Simulation summary

HSE06 run on ilmenite cadmium metastannate, carriers: holes finished: least vertical distance from the holes' band to the next, near its edge, in HSE06 = 0.00 eV